Calculated properties

When Cl-covered Ni(111) at a coverage of 6.4 Cl atoms/nm², starting from the clean surface (0.62 nm² cell) is calculated with rev-vdW-DF2//r2SCAN+rVV10 (remark: its electronic state is in doubt; r2SCAN+rVV10 missed its lab check on level shifts), the surface work function is 5.34 eV and the change in work function from the unmodified surface is 0.00 eV.

When Ru(0001)-(2×2)-O (0.25 ML, hcp sites) after adsorption of 11.9 F/nm² (1.01 nm² cell) is calculated with rev-vdW-DF2//r2SCAN+rVV10 (remark: a rebuilt layer, which a real surface needn't reach; r2SCAN+rVV10 missed its lab check on level shifts), the surface work function is 7.73 eV and the change in work function from the unmodified surface is 2.29 eV.